DFT results

When the band of the bend of OH bonded to Hf (one mode per cell) at the reacting site after the step O-HfCl(OH)2* + H2O → O-Hf(OH)3* + HCl (earlier: HfCl4 binds at O-H and loses Cl as HCl, then H2O replaces the grafted group's Cl with OH, releasing HCl (twice)) on (101)-oriented alpha-cristobalite SiO2 with 4.9 Q3 Si-OH surface sites per nm² (1.6 nm² supercell) is calculated with DFT-PBEsol (remark: such values missed their lab check in r2SCAN+rVV10; the product may have lower forms; less sure, as it couples to atoms that were held), the harmonic wavenumber is 748 cm-1.
When H(i)-H(i) in 3C-SiC (3C polytype, charge 0, Cs symmetry, local vibrational mode: the highest of 5, mainly a stretch of C-H) is calculated with DFT-r2SCAN (remark: rough, as the stretch pulls hard on its neighbours), the harmonic wavenumber is 3256 cm-1, the harmonic wavenumber (D in place of H at both of the defect's H) is 2366 cm-1 and the harmonic wavenumber (¹³C in place of ¹²C at a C 1.08 Å from the defect's H) is 3250 cm-1.
When the band of the skeletal bend at Al bonded to two Cl and two O (mixed with the Al-Cl stretch of Cl bonded to Al and In; Zn-O stretch of O bonded to Al and two Zn; one mode per cell) at the reacting site before the step O-AlCl2* + H2O → O-AlCl(OH)* + HCl (earlier: AlCl3 monomer binds at O-H and loses Cl as HCl) on amorphous InGaZnO4 surface model (OH coverage = 6.9 nm⁻²) (1.2 nm² supercell) is calculated with DFT-PBEsol (remark: such values missed their lab check in r2SCAN+rVV10; one small patch, and a learned potential made the glass; less sure, as it couples to atoms that were held), the harmonic wavenumber is 438 cm-1.
We ran DFT-r2SCAN on Be on Ga's site next to Be on Ga's site in wurtzite GaN (space group P63mc) (charge -1, Cs symmetry, local vibrational mode: the highest of 9) (remark: may lie within the host's longitudinal optical band) and found that its harmonic wavenumber is 783 cm-1 and its harmonic wavenumber (¹⁵N in place of ¹⁴N at an N 1.70 Å from the defect's Be) is 778 cm-1.
When C(As)-O(As) in cubic AlAs (charge 0, Cs symmetry, local vibrational mode: the 6th highest of 12 found about its light atoms, mostly of atoms other than the defect's C and O) is calculated with DFT-r2SCAN (remark: further local modes may be missing; may lie within the host's longitudinal optical band), the harmonic wavenumber is 419 cm-1.
We ran r2SCAN+rVV10 on the band of the Ge-H stretch of GeH bonded to three Ge (one mode per cell) beside the reacting site before the step AsH3(g) → AsH2* + H* (at two bonded surface atoms (bare Ge and bare Ge)) on otherwise H-covered Ge(110) (1.4 nm² cell) and found that its harmonic wavenumber is 2020 cm-1, its anharmonic wavenumber (Morse estimate) is 1939 cm-1 and its harmonic wavenumber with D in place of H is 1438 cm-1.
When B on Al's site next to Ca on Al's site in wurtzite AlN (space group P63mc) (charge -1, Cs symmetry, local vibrational mode: the 2nd highest of 3) is calculated with RPBE at r2SCAN's lattice (remark: may lie within the host's longitudinal optical band), the harmonic wavenumber is 904 cm-1.
When the band of the Si-O stretch of O bonded to Mo and Si (mixed with the antisymmetric Mo-O stretch of O bonded to Mo and Si; the lower in wavenumber of 2 such; one mode per cell) at the reacting site after the step O-H* + O-MoO2Cl* → (O)2MoO2* + HCl (earlier: MoO2Cl2 binds at O-H and loses Cl as HCl) on Si(100)-(2×1) with 0.5 ML OH and 0.5 ML H (one of each on every dimer, OH all on one side of the row) (1.2 nm² supercell) is calculated with DFT-PBEsol (remark: the product may have lower forms), the harmonic wavenumber is 742 cm-1.
We ran rev-vdW-DF2 on the band of the antisymmetric C-H stretch of CH2 bonded to C and Ir (one mode per cell) at the reacting site after the step Pt(MeCp)Me3 → C9H15Pt* + H* (Pt(MeCp)Me3 dissociates at a C-H bond of the ring's methyl) on p(2×2)-O on Ir(111) at a quarter monolayer in fcc hollows (1.0 nm² supercell) (remark: such values missed their lab check in r2SCAN+rVV10; the product may have lower forms) and found that its harmonic wavenumber is 3017 cm-1.
When the band of the wag of CH2 bonded to C and three Ru (one mode per cell) at the reacting site after the step ZnEt2 → ZnEt* + Et* on Ru(0001) with no preadsorbed species (1.0 nm² supercell) is calculated with DFT-PBEsol (remark: such values missed their lab check in r2SCAN+rVV10; the product may have lower forms), the harmonic wavenumber is 1432 cm-1.
We ran rev-vdW-DF2 on the band of the antisymmetric Mo-Cl stretch of Cl bonded to Mo and W (one mode per cell) at the reacting site after the step MoCl5 → MoCl4* + Cl* on W(110) with no preadsorbed species (1.1 nm² supercell) (remark: such values missed their lab check in r2SCAN+rVV10; the product may have lower forms) and found that its harmonic wavenumber is 301 cm-1.
We ran rev-vdW-DF2 on the band of the wag of NH2 bonded to two Hf (mixed with the Mo-O stretch of O bonded to Hf and Mo; one mode per cell) at the reacting site after the step N-H* + MoO2Cl2 → N-MoO2Cl* + HCl on aminated monoclinic HfO2(001) with surface densities of 3.8 bridging NH2/nm² and 3.8 bridging OH/nm² (1.1 nm² supercell) (remark: such values missed their lab check in r2SCAN+rVV10; the product may have lower forms) and found that its harmonic wavenumber is 763 cm-1.
When P on Ge's site next to interstitial O in zinc-blende SiGe (space group F-43m) (an ordered alloy, charge -1, C2v symmetry, local vibrational mode: the 8th highest of 8, in a phonon gap) is calculated with DFT-r2SCAN (remark: its lab check passed, but had no case like this), the harmonic wavenumber is 263 cm-1 and the harmonic wavenumber (¹⁸O in place of ¹⁶O at the defect's O) is 259 cm-1.
We ran RPBE on Ta(W)-H(i) in 2H-WS2 (space group P6_3/mmc, no. 194) (2H polytype, at the measured lattice, charge 0, C2v symmetry, local vibrational mode: the 3rd highest of 4) and found that its harmonic wavenumber is 689 cm-1.
When O(i)-O(i) in hafnium zirconium oxide HfZrO4 (space group Pc, no. 7) (polar orthorhombic phase, Hf and Zr in alternate (001) planes, charge 0, at a 3-fold site of O, C1 symmetry, local vibrational mode: the highest of 2, mainly a stretch of O-O) is calculated with PBEsol at r2SCAN's lattice (remark: its lab check passed, but had no case like this; the structure may be metastable in r2SCAN), the harmonic wavenumber is 912 cm-1.
We ran DFT-r2SCAN on Be on Ga's site next to Fe on Ga's site in beta-Ga2O3 (space group C2/m) (charge +1, at a 4-fold site of Ga and a 6-fold site of Ga, C1 symmetry, local vibrational mode: the highest of 2) (remark: its lab check passed, but had no case like this) and found that its harmonic wavenumber is 913 cm-1.
When the band of the bend of NH bonded to two Si (mixed with the antisymmetric Si-N stretch of NH bonded to two Si; the higher in wavenumber of 2 such; 2 modes per cell) at the reacting site after the step Mo(CO)6 → Mo(CO)5* + CO on (0001) face of beta-Si3N4 carrying 6.0 NH2 sites and 6.0 NH sites per nm² (1.5 nm² supercell) is calculated with DFT-PBEsol (remark: such values missed their lab check in r2SCAN+rVV10; the product may have lower forms), the harmonic wavenumber (intensity-weighted mean) is 1137 cm-1.
When the band of the rock of CH3 bonded to Ga (the higher in wavenumber of 2 such; one mode per cell) at the reacting site after the step GaMe3 → GaMe2* + Me* on Mo(110) with no preadsorbed species (1.1 nm² supercell) is calculated with r2SCAN+rVV10 (remark: such values missed their lab check in r2SCAN+rVV10; the product may have lower forms), the harmonic wavenumber is 755 cm-1 and the harmonic wavenumber with D in place of H is 579 cm-1.
We ran rev-vdW-DF2 on the band of the rock of CH3 bonded to N (the highest in wavenumber of 4 such; one mode per cell) at the reacting site after the step SiMe3(NMe2) → SiMe3* + NMe2* on bare Cu(110) (1.1 nm² cell) (remark: such values missed their lab check in r2SCAN+rVV10; the product may have lower forms) and found that its harmonic wavenumber is 1187 cm-1.
When N on O's site next to interstitial H in α-quartz GeO2 (space group P3121) (charge 0, C1 symmetry, local vibrational mode: the highest of 3, mainly a stretch of N-H) is calculated with RPBE at r2SCAN's lattice, the harmonic wavenumber is 3353 cm-1.
We ran DFT-PBEsol on the band of the C-C stretch of CH bonded to two C (mixed with the bend of CH bonded to two C and Co; the highest in wavenumber of 4 such; 2 modes per cell) at the reacting site after the step aniline → NHPh* + H* (aniline dissociates at a bond to H) on Co(0001) with no preadsorbed species (0.8 nm² supercell) (remark: such values missed their lab check in r2SCAN+rVV10; the product may have lower forms) and found that its harmonic wavenumber (intensity-weighted mean) is 1405 cm-1.